Computed values

Calculations on the Ba-Eu-Y compound BaEu4Y (P4/mmm, no. 123) with PBEsol yield a transverse sound velocity v_t of the polycrystalline aggregate of 1.240 km/s and a Debye temperature from elastic constants of 121.3 K. Calculations on BePSb3Si2Zn (P1, no. 1) with PBEsol yield a calculated band gap of 0.56 eV. Calculations on AuLuSTe (R-3m, no. 166) with rVV10 yield a shear modulus (VRH average) of 7.06 GPa, a Young's modulus E in the Hill approximation of 20.14 GPa, an elastic stiffness constant C11 of 74.80 GPa, an elastic stiffness constant C12 of 63.14 GPa, an elastic stiffness constant C13 of 25.57 GPa and an elastic stiffness constant C33 of 52.98 GPa. Calculations on β1-Ni3Si (+4.5% shear strain between [110] and [001]) with r2SCAN+rVV10 yield a DOS near E_F (about ±0.2 eV) of 0.539 states/eV per atom, a mean carrier speed at the Fermi energy of 1.608 10⁵ m/s, a ΔE vs. the undeformed cell of 10.10 meV atom⁻¹ and a shear stress τ of 6.980 GPa.